TPSS run on PbTiSe3 (No. 221) finished: reflectance at 589 nm = 50.62 %, RI at 589 nm = 2.523, optical constant k at λ = 589 nm = 2.833, RI at 193 nm = 1.108, optical constant k at λ = 193 nm = 1.306
SCAN run on InAs (indium arsenide) (No. 194) finished: average DOS within approximately ±0.2 eV of the Fermi level = 0.364 states/eV per atom, mean Fermi velocity ⟨vF⟩ = 7.385 10⁵ m/s
MVS run on TaW3Se8 (P-6m2), +2% uniaxial strain along [11-20] finished: calculated band gap Eg = 0.00 eV
HSE06+BSE run on SiCl3 (No. 148), -0.8% (0001) biaxial strain finished: spectral position of the lowest-energy bright exciton = 4.542 eV, n_BSE(589 nm) = 1.741
MACE-MPA-0 (machine-learned potential) run on SnSb2O6 (P-31m) finished: stiffness matrix element C44 = 24.85 GPa, νH = 0.329, longitudinal acoustic velocity (polycrystalline average) = 4.996 km s⁻¹, vt (polycrystal) = 2.522 km s⁻¹, Debye temperature derived from elastic moduli = 342.5 K
GLLB-SC run on zinc-blende ZnTe finished: hole conductivity effective mass (directional harmonic mean) = 0.206 mₑ; vs observed: hole mass = 0.65 m_e (zincblende)
PBEsol+DMFT run on TiVFeCo (No. 216), +1.6% (001) biaxial strain finished: largest local d moment surviving at long times in the paramagnet = 0.716 Bohr magnetons, largest equal-time local magnetic moment of any d shell = 1.970 Bohr magnetons, effective mass enhancement = 1.988
MACE-MPA-0 (machine-learned potential) run on Au2HgSiSSe3 (No. 8) finished: lowest optical-branch frequency at the BZ center (negative for an imaginary mode) = 13.56 cm^-1
PBEsol+SOC run on MnCoGe (P63/mmc) finished: net magnetization = 0.95 Bohr magnetons per atom; vs observed: saturation moment per atom = 0.92 μB (Ni2In type, approximate)
HSE06 run on NaScS2 (No. 166) finished: calculated band gap Eg = 2.68 eV
HSE06 run on IrRh6Cd (No. 123), in the IrRh6Zn lattice finished: calculated band gap Eg = 0.00 eV
PET-OMat-S (machine-learned potential) run on HoKSe2 (No. 166) finished: lowest optical-branch frequency at the BZ center (negative for an imaginary mode) = 87.76 cm^-1
HSE06 run on ilmenite nickel titanate (No. 148), ε_[0001] = -1%, uniaxial finished: average lateral strain = 0.226 %
r²SCAN run on InC4O2F2 (No. 2) (remark: doubtful: it includes the strain energy of another functional's geometry) finished: heat of formation = -0.87 eV per atom
rev-vdW-DF2 run on CdClI (P21/m) finished: modulus of rigidity (Hill average) = 7.13 GPa, Young's modulus (Voigt–Reuss–Hill average) = 18.62 GPa, νH = 0.306
r²SCAN run on Zn3PbTe4 (P-43m) finished: calculated minimum vertical band gap = 1.425 eV